DFT (r2SCAN) predicts that the neutral $\mathrm{v_{N}}$ defect (site 3 of 6) in AlGaB$_4$N$_6$ (P3m1) (48-atom cell, from the pure elements) (remark: doubtful: it includes the strain energy of another functional's geometry) has a formation energy of 5.39 eV.
RPBE predicts that Ga2AsN (P-4m2) has a mixing enthalpy with respect to F-43m GaN and F-43m GaAs of 315.5 meV atom⁻¹.
DFT (r2SCAN) predicts that the (11-20) surface of SrGe2 (P-3m1) (4.1 Å film) has a mean NN distance of 2.727 Å, an extent of the slab's atomic coordinates along the surface normal of 2.061 Å and a smallest interatomic separation of 2.443 Å.
MACE-MPA-0 (machine-learned potential) gives the neutral $\mathrm{N_{i}}$ defect in Al$_5$Ag$_2$ (R-3m) (28-atom cell, Ag-rich) a formation energy of -1.05 eV.
DFT-PBEsol gives ordered Ge$_{0.75}$Si$_{0.25}$ (R-3m) a cell length a of 3.965 Å, a lattice parameter c of 38.82 Å, a mass per unit volume of 4.637 g/cm^3, a mean NN distance of 2.420 Å and a d$_{min}$ (non-H atoms only) of 2.402 Å.
PET-OMat-S (machine-learned potential) predicts that the $\mathrm{Cu_{Zn}}$ defect (site 2 of 6) in Zn$_6$S$_5$Te (P3m1) (1 in 18) has an energy of substitution of 1.09 eV.
DFT (LDA) gives the Ga$_2$In$_2$PAs$_3$ (11-20) surface (R3m) (10.2 Å film) an E$_{surf}$ of 0.65 J/m2.
revPBE+D3(BJ) gives a nanosheet of β-PbO (Pbcm) (1 layer) an E$_{vac}$ − E$_{CBM}$ of 2.00 eV.
DFT-PBE predicts that the (11-20) surface of Li5Al4 (P-3m1) (6.7 Å film) has a near-Fermi-level density of states (DOS, window half-width ≈ 0.2 eV) of 0.415 states/eV per atom.
DFT-PBEsol gives the $\mathrm{Ga_{Mg}}$ defect in ordered Mg$_{0.5}$Cd$_{0.5}$Te (R3m) (under +0.75% of biaxial strain in the (0001) plane ({111} on the underlying cubic axes), 1 in 7) (remark: doubtful) a total spin moment per cell of 0.249 Bohr magnetons and a largest atomic spin magnetic moment of 0.055 Bohr magnetons.
DFT (r2SCAN) predicts that the L12 InLa$_3$ (111) surface (Pm-3m) (11.7 Å film) has an E$_{surf}$ of 0.78 J/m2.
DFT-PBEsol predicts that Sc$_2$CS (P3m1) has a cell length a of 3.762 Å, a lattice parameter c of 6.323 Å, a mass per unit volume of 2.872 g/cm^3, a mean NN distance of 2.192 Å and a smallest interatomic separation of 2.039 Å.
DFT-PBE predicts that N substituting for O (site 2 of 3) in Al2O3 (R3m) (under -2% of biaxial strain in the (0001) plane, 16.7% N) (remark: doubtful) has a lattice parameter c of 18.18 Å and a volume change per atom of 2.976 %.
DFT-PBEsol gives I substituting for Br in CaCl2-type CaBr2 (Pnnm) (1 in 16) an energy of substitution of 0.64 eV.
DFT-PBEsol predicts that Fe2Ni3 (R-3m) has a near-Fermi-level density of states (DOS, window half-width ≈ 0.2 eV) of 0.881 states/eV per atom, a spin polarization P close to the Fermi level of -47.10 % and a largest atomic spin magnetic moment of 2.435 Bohr magnetons.
DFT-PBE gives a neutral Mo vacancy defect (site 1 of 3) in TaWMo3P5 (P3m1, #156) (30-atom cell, from the pure elements) (remark: doubtful: it includes the strain energy of another functional's geometry) a formation energy of 1.88 eV.
MACE-MPA-0 (machine-learned potential) predicts that the $\mathrm{W_{Nb}}$ defect in ordered Ta$_{0.5}$Nb$_{0.5}$Al$_3$ (Cmmm) (under -0.75% of biaxial strain in the (010) plane ({001} on the underlying tetragonal axes), 1 in 4) has an energy of substitution of 1.01 eV.
DFT-PBEsol predicts that Ga substituting for Ge in GeSSe (C2) (1 in 12) has an energy of substitution of 0.25 eV.
DFT-PBEsol predicts that a sheet of Pb2Sn2SO3 has an E$_{vac}$ − E$_{CBM}$ of 2.63 eV.
PBE0 predicts that a nanosheet of ordered Hf$_{0.4}$Zr$_{0.6}$S$_2$ has a computed widest band gap in the vicinity of the Fermi level of 2.756 eV and a computed HOMO-LUMO gap of 2.756 eV.
DFT-PBE gives the rutile-type IrO$_2$ (110) surface (16.0 Å film) a mean NN distance of 1.972 Å, an extent of the slab's atomic coordinates along the surface normal of 15.25 Å and a smallest interatomic separation of 1.944 Å.
PBEsol+D3 gives the rock-salt AlN (001) surface (6.1 Å film) an E$_{vac}$ − E$_{CBM}$ of 1.61 eV. As measured, AlN (P63mc) has an electron affinity of 1.9 eV.
DFT-PBEsol gives SnCuAgSe$_3$ (Cm) a smallest interatomic separation of 2.373 Å.
TPSS predicts that the (100) surface of GaAl4Sb5 (Imm2) (8.7 Å film) has an ionization potential of 4.84 eV.
SCAN predicts that the 4H-SiC (10-10) surface (10.7 Å film, hydrogen-capped) has an ionization potential of 5.17 eV.
DFT (r2SCAN) predicts that the (001) surface of Ca2InN (Cmcm) (7.5 Å film) has a work function Φ of 3.18 eV.
SevenNet-0 (machine-learned potential) predicts that the (100) surface of InSb (Imm2) (11.2 Å film) has an E$_{surf}$ of 0.19 J/m2.
HSE06@PBE predicts that the Si (110) surface (11.5 Å film, hydrogen-capped) has a computed E$_{gap}$ of 1.59 eV. Measurements on bulk Si (diamond structure, Fd-3m) find a band gap of 1.1 eV (0 K).
DFT (r2SCAN) gives the neutral $\mathrm{Va_{O}}$ defect (next to 2 Ti and 1 V) in VTiO$_4$ (P-42$_1$m) (24-atom cell, from the pure elements) (remark: doubtful: it includes the strain energy of another functional's geometry) a formation energy of 3.73 eV.
vdW-DF2 gives NiTiSi$_2$ (Pmn2$_1$) a near-Fermi-level density of states (DOS, window half-width ≈ 0.2 eV) of 0.374 states/eV per atom.
SevenNet-l3i5 (machine-learned potential) predicts that SnCuO$_2$ (P4mm) (remark: doubtful: it includes the strain energy of another functional's geometry) has an enthalpy of formation of -0.85 eV per atom.
PET-MAD-S 1.6+D3(BJ) (machine-learned potential) predicts that Ca$_2$Cs$_5$As$_3$ (I4/mmm) has a compression modulus of 22 GPa.